First-principles data

* SrCaMgSbP in Cmc21, (130) surface, ending in Ca over Mg: r2SCAN+rVV10 surface formation energy 0.77 J/m^2
* InSiSe3 in P-31m, (10-12)-oriented surface, terminated by Se over Se, InSi, Se and Se: r2SCAN+rVV10 surface formation energy 0.35 J/m^2
* MgCu4Sn-type LaMgNi4, (110)-oriented surface, terminated by half a layer of Ni over LaMgNi2: DFT-r2SCAN surface formation energy 1.45 J/m^2
* Ca2TeO5 in C2/c, (11-2)-oriented surface, terminated by O over 2 O: DFT-r2SCAN surface formation energy 0.87 J/m^2
* Na2CaP2O7 in P-1, (001)-oriented surface, terminated by NaO over O: DFT-r2SCAN surface formation energy 0.53 J/m^2
* Y2Cr2Si2C in C2/m, (20-1)-oriented surface, terminated by half a layer of C over Y: DFT-r2SCAN surface formation energy 1.94 J/m^2
* FeV2O4 in I41/a, (101) surface, ending in half a plane of V over Fe: r2SCAN+U surface formation energy 1.41 J/m^2
* C15 MgCu2, (110)-oriented surface, terminated by half a layer of Cu over MgCu: DFT-r2SCAN surface formation energy 1.43 J/m^2
* CsCuUSe3 in Cmcm, (100)-oriented surface, terminated by CsCuUSe3 over CsCuUSe3: r2SCAN+rVV10 surface formation energy 0.73 J/m^2
* BaSrAuO3 in C2/m, (001) surface, ending in Ba over O: DFT-r2SCAN surface formation energy 0.79 J/m^2
* ZrPdSb in Pnma, (001) surface, ending in Pd over Sb: DFT-r2SCAN surface formation energy 1.32 J/m^2
* B2 AuZn in Pm-3m, (111) surface, ending in half a plane of Au over Zn: DFT-r2SCAN surface formation energy 0.95 J/m^2